Calculated properties

With r2SCAN+rVV10, we obtain for Y2AsI2 in P-3m1 a formation energy of -1.7 eV/atom.